DFT results

## Mo(110) surface with a 1/2 ML (2×1) oxygen overlayer in threefold sites, O atom (bonded to C and Si, and to Mo of the surface; one of 2 alike) of intact adsorbed Si(OEt)4, surface coverage 0.89 nm⁻²
PBEsol ΔSCF on r2SCAN+rVV10 geometries results
remark: not checked against measurements; at best metastable, as a reacted form is lower
core-level O 1s binding-energy shift (relative to O bonded to C and Si in gaseous Si(OEt)4, after adding the adsorbate-free surface's work function): 0.27 eV

## hafnon (HfSiO$_{4}$), F–Si complex (F$_{O}$–Si$_{Hf}$), charge -1, atom: O with 2 Si at 1.63 to 1.90 Å and 1 Hf at 2.23 Å, 1.9 Å from the defect
PBEsol ΔSCF on r2SCAN geometries results
remark: such values missed their lab check
core-level O 1s binding-energy shift (relative to the perfect crystal): -0.33 eV

## amorphous Al$_{2}$O$_{3}$ on an amorphous InGa$_{3}$Zn$_{2}$O$_{8}$ substrate, O atom (bonded to 3 Al at 1.80 to 1.89 Å; 4.8 Å into the amorphous Al2O3 from the interface) in a stack
HSE06 ΔSCF results
remark: atoms' shifts narrowly missed their lab check; one small model of the interface
core-level O 1s binding-energy shift (relative to the mean line inside the amorphous Al2O3): -0.57 eV

## a-SiO$_{2}$ on a-InGaZnO$_{4}$ (model 2), O atom (bonded to 2 Si at 1.62 to 1.64 Å and 1 In at 2.48 Å; 5.0 Å from the defect's centre; 0.5 Å into the amorphous SiO2 from the interface) at an O vacancy (charge 0; 2.9 Å into the amorphous SiO2 from the interface) in a stack
HSE06 ΔSCF results
remark: atoms' shifts narrowly missed their lab check; one small model of the interface; includes a wider rearrangement of the stack; atoms move off their sites; the carrier is trapped on other atoms nearby; includes this model's interface dipole; not converged with the cell's size
core-level O 1s binding-energy shift (relative to the mean line inside the amorphous InGaZnO4 without the defect): 2.09 eV

## corundum (Al$_{2}$O$_{3}$), Ga–La complex (Ga$_{Al}$–La$_{Al}$), charge 0, atom: O with 2 Al at 1.84 to 1.94 Å, 1 Ga at 1.88 Å and 1 La at 2.46 Å, 1.9 Å from the defect
HSE06 ΔSCF on r2SCAN geometries results
remark: such values missed their lab check
core-level O 1s binding-energy shift (relative to the perfect crystal): -0.50 eV

## monoclinic ZrO2 (P21/c), Ta on Zr's site next to a vacancy of Zr, charge -3, atom: O with 1 Ta at 1.89 Å and 1 Zr at 2.00 Å, 1.9 Å from the defect
PBEsol ΔSCF on r2SCAN geometries results
remark: such values missed their lab check
core-level O 1s binding-energy shift (relative to the same site in the perfect crystal): -0.72 eV
core-level O 1s binding-energy shift (relative to the mean over O's sites in the perfect crystal): -0.94 eV

## a-InGaZnO (In:Ga:Zn = 2:3:1), O atom (neighbours Ga at 1.89 Å (which has 4 O), In at 2.21 Å (4 O), In at 2.30 Å (6 O), In at 2.35 Å (4 O); 2.48 Å from the defect) at an O vacancy holding two H (charge 0; as two H on metals; the missing O was bonded to 1 In and 2 Ga; nearest metals Ga at 2.0 Å, In at 2.1 Å, Ga at 2.5 Å, In at 3.0 Å and Ga at 3.4 Å)
r2SCAN ΔSCF results
remark: not checked against measurements; a learned potential made the glass
core-level O 1s binding-energy shift (relative to its element's mean in the defect-free film): 0.02 eV

## a-InGaZnO (In:Ga:Zn = 2:1:3), O atom (neighbours Zn at 1.92 Å (which has 4 O), Zn at 1.93 Å (4 O), In at 2.08 Å (5 O); 2.77 Å from the defect) at an O vacancy holding one H (charge -1; as H on metal; the missing O was bonded to 3 In and 1 Zn; nearest metals In at 2.0 Å, In at 2.1 Å, Zn at 2.4 Å, Zn at 3.2 Å and Zn at 3.2 Å)
HSE06 ΔSCF on r2SCAN geometries results
remark: not checked against measurements; a learned potential made the glass; it may ionize in a larger cell; metals trap two of the electrons, and in HSE06 such forms are almost never as stable as charge +1; includes a lasting rearrangement of the glass; without the cell's charged background, about 0.2 eV higher per unit of positive charge
core-level O 1s binding-energy shift (relative to its element's mean in the defect-free film): -1.18 eV

## a-InGaZnO (In:Ga:Zn = 3:2:1), O atom (of a hydroxyl; neighbours In at 2.14 Å (which has 5 O), In at 2.20 Å (6 O); H at 1.001 Å; 1.0 Å from the defect) at interstitial H (charge -1; as a hydroxyl; nearest metals Ga at 2.3 Å, In at 2.3 Å, In at 2.6 Å, In at 2.9 Å and Ga at 2.9 Å)
LAK ΔSCF on r2SCAN geometries results
remark: a learned potential made the glass; it may ionize in a larger cell; metals trap two of the electrons, and in HSE06 such forms are almost never as stable as charge +1; without the cell's charged background, about 0.2 eV higher per unit of positive charge
core-level O 1s binding-energy shift (relative to its element's mean in the defect-free film): 0.51 eV

## amorphous Al$_{2}$O$_{3}$ on an amorphous InGaZn$_{4}$O$_{7}$ substrate, O atom (bonded to 3 In at 2.06 to 2.33 Å; 2.1 Å from the defect's centre; 2.5 Å into the amorphous InGaZn4O7 from the interface) at an O vacancy (charge +2; 1.4 Å into the amorphous InGaZn4O7 from the interface) in a stack
r2SCAN ΔSCF on HSE06 geometries results
remark: atoms' shifts narrowly missed their lab check; one small model of the interface
core-level O 1s binding-energy shift (relative to the same atom without the defect): 0.79 eV

## a-SiO$_{2}$ on (001)-oriented β-Ga$_{2}$O$_{3}$, O atom (bonded to 1 Si at 1.62 Å and 1 Ga at 1.82 Å with an angle of 130°; 0.5 Å into the amorphous SiO2 from the interface) in a stack
PBEsol ΔSCF on HSE06 geometries results
remark: atoms' shifts narrowly missed their lab check; one small model of the interface; includes this model's interface dipole
core-level O 1s binding-energy shift (relative to the mean line inside the β-Ga2O3): -0.36 eV
initial-state part of the O 1s shift (relative to the mean line inside the β-Ga2O3): -0.95 eV
final-state (screening) part of the O 1s shift (relative to the mean line inside the β-Ga2O3): 0.59 eV

## amorphous Ga-Zn mixed oxide with a molar Ga-to-Zn ratio of 1:1, O atom (neighbours Ga at 1.86 Å (which has 4 O), Ga at 1.94 Å (4 O), Zn at 2.10 Å (4 O), Zn at 2.25 Å (5 O); 2.4 Å from the defect) at an O vacancy holding one H (charge +1; as H on metal; the missing O was bonded to 1 Ga and 2 Zn; nearest metals Zn at 2.0 Å, Ga at 2.1 Å, Zn at 2.3 Å, Ga at 2.9 Å and Ga at 3.2 Å)
r2SCAN ΔSCF results
remark: not checked against measurements; a learned potential made the glass; without the cell's charged background, about 0.2 eV higher per unit of positive charge
core-level O 1s binding-energy shift (relative to its element's mean in the defect-free film): 0.20 eV

## amorphous Al$_{2}$O$_{3}$ on an amorphous SiO$_{2}$ substrate, O atom (bonded to 3 Al at 1.78 to 1.88 Å; 2.5 Å from the defect's centre; 3.1 Å into the amorphous Al2O3 from the interface) at an O vacancy (charge 0; 3.7 Å into the amorphous Al2O3 from the interface) in a stack
r2SCAN ΔSCF on HSE06 geometries results
remark: atoms' shifts narrowly missed their lab check; one small model of the interface
core-level O 1s binding-energy shift (relative to the same atom without the defect): -0.02 eV

## Si(001) with an overlayer of Si$_{4}$O$_{5}$N$_{2}$, O atom (bonded to 2 Si at 1.64 Å with an angle of 166°; 2.2 Å from the defect's centre; 0.4 Å into the amorphous Si4O5N2 from the interface) at an N vacancy (charge 0; spin moment 1 μB; 0.4 Å into the amorphous Si4O5N2 from the interface) in a stack
PBEsol ΔSCF on HSE06 geometries results
remark: atoms' shifts narrowly missed their lab check; one small model of the interface; the mean of any spin-split line
core-level O 1s binding-energy shift (relative to the same atom without the defect): -0.06 eV

## HfO$_{2}$ on Si(110) with an interfacial SiO$_{2}$ layer, O atom (bonded to 3 Hf at 2.03 to 2.29 Å; 2.4 Å from the defect's centre; 3.2 Å into the amorphous HfO2 from the SiO2/HfO2 interface nearest the channel's upper face) at an O vacancy (charge 0; 2.9 Å into the amorphous HfO2 from the SiO2/HfO2 interface nearest the channel's upper face) in a stack
HSE06 ΔSCF results
remark: atoms' shifts narrowly missed their lab check; one small model of the interface; includes this model's interface dipole; not converged with the cell's size
core-level O 1s binding-energy shift (relative to the mean line inside the amorphous SiO2 on the channel's upper face without the defect): -1.66 eV

## a-InGaZnO (In:Ga:Zn = 1:4:1), O atom (of a hydroxyl; neighbours Ga at 1.96 Å (which has 6 O), Zn at 2.01 Å (4 O), Ga at 2.13 Å (5 O); H at 0.983 Å; 0.98 Å from the defect) at interstitial H (charge -1; as a hydroxyl; nearest metals Zn at 2.4 Å, Ga at 2.4 Å, Ga at 2.4 Å, Ga at 2.5 Å and Ga at 2.7 Å)
LAK ΔSCF on r2SCAN geometries results
remark: a learned potential made the glass; metals trap two of the electrons, and in HSE06 such forms are almost never as stable as charge +1; includes a lasting rearrangement of the glass; without the cell's charged background, about 0.2 eV higher per unit of positive charge
core-level O 1s binding-energy shift (relative to its element's mean in the defect-free film): 0.86 eV